First-principles data

Calculations on a phosphorus atom occupying a nitrogen lattice site (P<sub>N</sub>) in rhombohedral C<sub>3</sub>In<sub>2</sub>N<sub>6</sub> [R-3c, no. 167] with r²SCAN with HSE06 band edges (remark: further charges may be stable) yield an unpaired-spin count for q = +4 of 0.00, an unpaired-spin count for q = +1 of 1 and an unpaired-spin count for q = 0 of 0.00.
With r²SCAN with HSE06 band edges, we obtain for Sr vacancy in brownmillerite Sr2In2O5 [Ima2] (remark: further charges may be stable) an unpaired-spin count for q = -1 of 1 and an unpaired-spin count for q = -2 of 0.00.
With r²SCAN with HSE06 band edges, we obtain for Mg vacancy in Mg5Se4S [Immm] (site 2a at 0 0 0) (remark: further charges may be stable) an unpaired-spin count for q = +2 of 0.00, an unpaired-spin count for q = -1 of 1 and an unpaired-spin count for q = -2 of 0.00.
With r²SCAN with HSE06 band edges, we obtain for a vanadium atom occupying a carbon lattice site in 4H-carborundum [P6<sub>3</sub>mc, no. 186] (crystallographic site 2a located at 0, 0, 0.19) an unpaired-spin count for q = +2 of 1, an unpaired-spin count for q = +1 of 2 and an unpaired-spin count for q = 0 of 3.